Computed values

DFT-r2SCAN gives La6CoZnIn2 (R-3, #148) a net magnetic moment of 0.00 μB per atom.
r2SCAN+rVV10 predicts that C16H22ORu (P-1) has a field gradient Vzz (Ru) of -9.81 ×10²¹ V/m², a field gradient's asymmetry (Ru) of 0.77, a quadrupole coupling size (Ru) of 109 MHz, a highest NQR line (Ru) of 30.0 MHz, a field gradient Vzz (O) of 0.98 ×10²¹ V/m² and a field gradient's asymmetry (O) of 0.59.
DFT-r2SCAN gives La4ZnGaO (Cmcm, #63) a reflectance (450 nm) of 55 %, a reflectance (550 nm) of 55 %, a reflectance (633 nm) of 56 % and a reflectance (650 nm) of 56 %.
DFT-r2SCAN predicts that Bi3SiO7 (P63, #173) has a mean Bader charge (Bi) of 2.05 e, a mean Bader charge (Si) of 3.29 e and a mean Bader charge (O) of -1.35 e.
r2SCAN+rVV10 predicts that MgSn2Se4 (C2, #5) has an electrons per atom (filled shells, Sn 5s) of 1.6, a band centre from the valence band top (filled shells, Sn 5s) of -6.80 eV, an electrons per atom (filled shells, Sn 5p) of 1.9, an electrons per atom (filled shells, Se 4p) of 4.7 and a band centre from the valence band top (filled shells, Se 4p) of -2.72 eV.
DFT-r2SCAN predicts that TaNiIrZn (I-4m2, #119) has a mean Bader charge (Ta) of 1.46 e, a mean Bader charge (Ni) of -0.27 e, a mean Bader charge (Ir) of -1.39 e and a mean Bader charge (Zn) of 0.20 e.
DFT-r2SCAN gives PtAgAu (C2/m, #12) a colour CIELAB (L*) of 83, a colour CIELAB (a*) of -1, a colour CIELAB (b*) of 4 and a colour CIELAB (C*) of 4.
r2SCAN+rVV10 predicts that C3H10N10O2 (P-1, #2) has an electrons per atom (filled shells, C 2p) of 2.3, a band centre from the valence band top (filled shells, C 2p) of -5.76 eV, an electrons per atom (filled shells, H 1s) of 0.5, a band centre from the valence band top (filled shells, H 1s) of -6.80 eV, an electrons per atom (filled shells, O 2p) of 4.5 and a band centre from the valence band top (filled shells, O 2p) of -3.10 eV.